First-principles data

hexagonal TaMoS4 (No. 187), under an applied pressure of 3 GPa / PBE+D3(BJ) / density of states within about 0.2 eV of the Fermi energy: 0.396 states/eV per atom
Ge6O (P-31m), at 10 GPa / PET-OMat-S (machine-learned potential) / cell volume per atom: 15.9 Å^3/atom